tetragonal V<sub>4</sub>CoRu<sub>5</sub> [No. 123] / DFT (r2SCAN) / logarithmic volume derivative of the magnetic moment: 2.83 / bulk modulus of elasticity: 245 GPa
LaHfCo6B4 [Pmmm] / DFT (r2SCAN) / logarithmic volume derivative of the magnetic moment: 2.92 / bulk modulus of elasticity: 216 GPa
orthorhombic LaCoAl<sub>3</sub> [No. 62] / DFT (r2SCAN) / logarithmic volume derivative of the magnetic moment: 7.71 / bulk modulus of elasticity: 68.6 GPa
monoclinic Y<sub>7</sub>Fe<sub>4</sub>C<sub>9</sub> [No. 12] / DFT (r2SCAN) / logarithmic volume derivative of the magnetic moment: 2.60 / bulk modulus of elasticity: 115 GPa
orthorhombic VMn<sub>3</sub>Ir<sub>4</sub> [No. 47] / DFT (r2SCAN) / logarithmic volume derivative of the magnetic moment: 0.93 / bulk modulus of elasticity: 232 GPa
orthorhombic MnGa<sub>2</sub>AsO<sub>8</sub> [No. 65] / r²SCAN+U / logarithmic volume derivative of the magnetic moment: 1.00 / bulk modulus of elasticity: 202 GPa
NiPd5 [P-62m] / DFT (r2SCAN) / logarithmic volume derivative of the magnetic moment: 0.12 / bulk modulus of elasticity: 177 GPa
tetragonal BaTi<sub>2</sub>P<sub>2</sub>O [No. 123] / DFT (r2SCAN) / logarithmic volume derivative of the magnetic moment: 1.64 / bulk modulus of elasticity: 76.8 GPa
tetragonal MgTi<sub>4</sub>Co<sub>5</sub> [No. 123] / DFT (r2SCAN) / logarithmic volume derivative of the magnetic moment: 2.16 / bulk modulus of elasticity: 128 GPa
tetragonal Ni<sub>2</sub>PdCuN [No. 123] / DFT (r2SCAN) / logarithmic volume derivative of the magnetic moment: 3.84 / bulk modulus of elasticity: 205 GPa
cubic Sr<sub>6</sub>Ga<sub>2</sub>N [No. 225] / DFT (r2SCAN) / logarithmic volume derivative of the magnetic moment: -0.04 / bulk modulus of elasticity: 25.7 GPa
tetragonal WMnPt<sub>6</sub> [No. 123] / DFT (r2SCAN) / logarithmic volume derivative of the magnetic moment: 0.31 / bulk modulus of elasticity: 253 GPa
tetragonal MnRh<sub>6</sub>Pd [No. 123] / DFT (r2SCAN) / logarithmic volume derivative of the magnetic moment: 1.05 / bulk modulus of elasticity: 234 GPa
monoclinic SrCa<sub>3</sub>Ru<sub>4</sub>O<sub>12</sub> [No. 6] / DFT (r2SCAN) / logarithmic volume derivative of the magnetic moment: 0.05 / bulk modulus of elasticity: 193 GPa
orthorhombic Tb<sub>3</sub>FeB<sub>7</sub> [No. 63] / DFT (r2SCAN) (remark: 4f moments left out) / logarithmic volume derivative of the magnetic moment: 3.93 / bulk modulus of elasticity: 169 GPa
LaMnNiSi2 [I-4m2] / DFT (r2SCAN) / logarithmic volume derivative of the magnetic moment: 0.59 / bulk modulus of elasticity: 108 GPa